Calculated properties

Calculations on an O atom (bonded to 2 In and 2 Zn; 3.48 Å from the defect) at interstitial H (charge -1; as H on metal; nearest metals In at 1.8 Å, In at 2.0 Å, In at 3.3 Å, Zn at 3.4 Å and Ga at 3.4 Å) in amorphous InGaZnO4 of low density (5.53 g/cm³) with r2SCAN (remark: not checked against measurements; a learned potential made the glass; usually not the lowest form at this charge; without the cell's charged background, about 0.2 eV higher per unit of positive charge; with the core hole its sign may differ) yield an O 1s XPS binding energy shift (initial-state approximation) referenced to the mean of all O sites in the defect-free film of -0.19 eV and an initial-state O 1s core-level binding energy shift relative to the same atom in the defect-free structure of -0.14 eV.